{"formula": "reaction BF* + H* → HF* + B* on Pt(111)", "xc": "RPBE//rev-vdW-DF2", "remark": "the saddle is only one stage's, and another may be higher; DFT didn't follow the whole path", "activation barrier from the separately adsorbed reactants [eV]": 2.37}
{"formula": "amorphous oxide of In and Zn in the atomic ratio 1:3", "case": "Zn atom (bonded to 4 O; 3.64 Å from the defect) at interstitial H (charge +1; as a hydroxyl; nearest metals Zn at 2.3 Å, Zn at 2.5 Å, In at 2.6 Å, In at 2.9 Å and Zn at 2.9 Å)", "xc": "HSE06 on r2SCAN geometries", "remark": "such values missed their lab check; a learned potential made the glass; includes a lasting rearrangement of the glass", "quadrupole coupling C_Q of ⁶⁷Zn [MHz]": 17.2}
{"formula": "Ag at the Mo/TaN coincidence phase boundary, (110) plane of Mo against the N-terminated (0001) plane of WC-type TaN", "case": "1 solute per 1.05 nm², 15:14 surface unit cell match, twist angle 0.4°, TaN strain 1.4% and -0.7%", "xc": "DFT-PBEsol", "remark": "not checked against measurements; an idealized interface, with no sites tried inside the TaN", "segregation energy from a substitutional site in bulk Mo (negative if bound) (most stable site) [eV]": -0.48}
{"formula": "baddeleyite-type hafnium oxide", "case": "F_{O}-La_{Hf} complex, charge +1, spin 1/2, on the O site with 3 Hf at a mean 2.08 Å, about C1 symmetry, nucleus: Hf with 7 O at 2.02 to 2.46 Å, 2.04 Å from the atom with the most spin", "xc": "DFT-HSE06", "remark": "the isotropic part lacks core polarization", "isotropic ¹⁷⁷Hf hyperfine coupling a [MHz]": -23.0, "axial ¹⁷⁷Hf hyperfine coupling b (A∥ = a + 2b) [MHz]": -1.01}
{"formula": "pristine TiN(100)", "case": "surface Ti atom (bonded to 5 N, and to Cl of the adsorbate; 0.1 Å above the adsorbate-free surface's top heavy atom) beside the adsorbed product of the step TaCl5 → TaCl4* + Cl*, adsorbed at a surface density of 0.86 × 10¹⁴ per cm²", "xc": "r2SCAN ΔSCF on r2SCAN+rVV10 geometries", "remark": "its lab check passed, but had no case like this; the product may have lower forms", "core-level Ti 2p3/2 binding-energy shift (relative to the substrate's own line) [eV]": 0.55, "initial-state part of the Ti 2p3/2 shift (relative to the substrate's own line) [eV]": 0.62, "final-state (screening) part of the Ti 2p3/2 shift (relative to the substrate's own line) [eV]": -0.07}
{"formula": "In-Ga-Zn oxide (amorphous, 3:2:1 metal atomic ratio)", "case": "In atom (bonded to 5 O and 2 H; to 6 O without the defect; 1.96 Å from the defect) at an O vacancy holding two H (charge 0; as two H on metals; the missing O was bonded to 2 In and 1 Ga; nearest metals Ga at 2.0 Å, In at 2.0 Å, In at 2.2 Å, Ga at 3.2 Å and Ga at 3.4 Å)", "xc": "DFT-r2SCAN", "remark": "such values missed their lab check, which had only other elements; a learned potential made the glass", "quadrupole coupling C_Q of ¹¹⁵In [MHz]": -155, "field-gradient asymmetry η": 0.17}
{"formula": "bare β-Ga2O3(010)", "case": "ordered monolayer of the sulfonic acid C4H10O3S (R-SO3H → RSO3* + H*, R = butyl, H* on a surface anion), 4.37 molecules per nm², 3 per cell", "xc": "optB88-vdW on rev-vdW-DF2 geometries", "remark": "not checked against measurements; the uncoated surface has a lower, rebuilt form", "reaction energy per molecule (from the uncoated surface and the gas, negative if favourable) [eV]": -3.23}
{"formula": "reaction Al(Me-amd)(CH3)2* → Al(CH3)2* + Me-amd* on Co(0001)", "case": "Me-amd: N,N'-dimethylacetamidinate", "xc": "RPBE//rev-vdW-DF2", "energy of the transition state relative to the gas-phase reactant [eV]": 0.86}
{"formula": "individual Hf adatom at the Al(111) B-step with triangular microfacets", "xc": "RPBE", "remark": "the adatom is metastable, as it's lower once it enters or rearranges the surface", "energy at the step's foot relative to the terrace [eV]": -1.130}
{"formula": "(101) surface of α-cristobalite SiO2 with 4.9 Q³ silanols/nm²", "case": "band of the C-C stretch of CH bonded to two C and Hf (the lower in wavenumber of 2 such; one mode per cell) at the reacting site after the step O-H* + Hf(MeCp)2Me(OMe) → O-Hf(MeCp)Me(OMe)* + MeCpH, 1.6 nm² supercell", "xc": "DFT-PBEsol", "remark": "the product may have lower forms", "mean length of the stretching bonds [Å]": 1.421}
{"formula": "GaN (0001) face bearing H2O on one in four first-layer Ga atoms and OH on all the others, once it has adsorbed 1.9 HCl/nm²", "case": "removal of one surface atom as NH3(g), surface unit cell of 1.05 nm²", "xc": "RPBE//r2SCAN+rVV10", "remark": "not checked against measurements; a rebuilt layer, which a real surface needn't reach; an upper bound; the polar slab has an unscreened field; the starting surface has a lower form", "removal energy (at the easiest site found, with any ligands taken from the surface) [eV]": 0.37}
{"formula": "amorphous HfO2 between TiN(001) electrodes", "case": "N atom (bonded to 6 Ti at 2.08 to 2.11 Å; 3.0 Å from the defect's centre; 2.1 Å into the electrode from the electrode's other outer plane) at O on N's site (4.2 Å into the electrode from the electrode's outer plane) in a stack", "xc": "r2SCAN ΔSCF", "remark": "atoms' shifts narrowly missed their lab check; one small model of the interface; the stack has a lower, rebuilt form", "core-level N 1s binding energy (from the Fermi level, calibrated to one measured line) [eV]": 397.41, "core-level N 1s binding-energy shift (relative to the mean line inside the electrode without the defect) [eV]": 0.28}
{"formula": "HF2⁻-induced splitting of the Si–N bond of the water-solvated silicon nitride cluster SiF3-N(SiH3)2", "case": "no explicit water beyond the model, etchant concentration 1 mol·L⁻¹, associative mechanism", "xc": "PBE0-D3(BJ)/SMD//B3LYP-D4", "remark": "this method missed its lab check; with so few waters the separated reactants lie too high, so the etchant seems too reactive", "Gibbs energy of the reactant complex relative to the separated reactants (25 °C) [kJ/mol]": 28.2, "Gibbs energy of the first intermediate relative to the separated reactants (adduct, 25 °C) [kJ/mol]": -25.4, "Gibbs energy of the second transition state relative to the separated reactants (Si-F forms and H transfer, 25 °C) [kJ/mol]": 26.1, "Gibbs energy of the second intermediate relative to the separated reactants (adduct, 25 °C) [kJ/mol]": -65.4, "Gibbs energy of the third transition state relative to the separated reactants (Si-N breaks, 25 °C) [kJ/mol]": -57.6, "Gibbs energy of the product complex relative to the separated reactants (25 °C) [kJ/mol]": -72.2}
{"formula": "an O vacancy near the interface of Si2N2O on Si(001)", "case": "2.3 Å into the amorphous Si2N2O from interface 1, at a site bonded to 2 Si, Fermi level at the VBM of Si, against O2 molecules", "xc": "DFT-HSE06", "remark": "one site in one model; not checked against measurements", "formation energy (charge 0) [eV]": 5.22}
{"formula": "PtSSe over PtSe2 (S, Pt and Se planes from the bottom up) under AbC AcB-to-AbC BaC sliding", "case": "stacking listed bottom to top, anions in uppercase, layers strained to a common in-plane lattice constant", "xc": "r2SCAN+rVV10", "remark": "not checked against measurements", "interlayer binding energy (in AbC BaC stacking) [meV/Å²]": 21.13, "sliding barrier (out of AbC BaC stacking) [meV per unit cell]": 31.34, "sliding barrier per area (out of AbC BaC stacking) [meV/Å²]": 2.722, "sliding barrier (out of AbC AcB stacking) [meV per unit cell]": 20.81, "peak interlayer shear stress (out of AbC BaC stacking) [MPa]": 625}
{"formula": "the aqueous conversion of [WF2(OH)4]²⁻ (octahedral, triplet) to [WO2F2]²⁻ (square planar, singlet)", "case": "balanced by liquid water", "xc": "r2SCAN-D4/SMD//B3LYP-D4 with no outer waters", "remark": "not checked against measurements", "standard Gibbs energy change at 25 °C [kJ/mol]": 5.1}